| formula | system | functional | remark | surface segregation energy of a substitutional solute from bulk TiSi2 onto the TiSi2 fracture surface (< 0 when bound) [eV] |
|---|---|---|---|---|
| C54 TiSi2(001)/3C-SiC(111) (Si-terminated) coincidence interface with Co at a substitutional Ti site | one solute atom per 0.59 nm², matched at 3:7 surface cells, rotated by 10.7°, SiC strained by 1.6% and 1%, with a the shortest axis and c the longest | r²SCAN | not checked against measurements; an idealized interface, with no sites tried inside the SiC | -1.72 |